{"compound": "Os1 W1", "space_group": "Pm-3m, No. 221", "system": "non-spin-polarized", "method": "r2SCAN", "cell volume per atom [Å³ per atom]": 15.2}
{"compound": "Ag1 Bi1 Li2 O4", "space_group": "P2/c, No. 13", "method": "r2SCAN", "mass density [g/cm^3]": 7.02, "energy above the lowest-energy combination of other phases [meV per atom]": 70, "crystal binding energy relative to isolated atoms [eV per atom]": 3.68}
{"compound": "cubic perovskite CaNiH3", "method": "PBEsol", "ΔEf [eV per atom]": -0.55}
{"compound": "Cs3IrO5", "space_group": "I4/mcm", "method": "r2SCAN", "largest local moment [Bohr magnetons]": 0.92}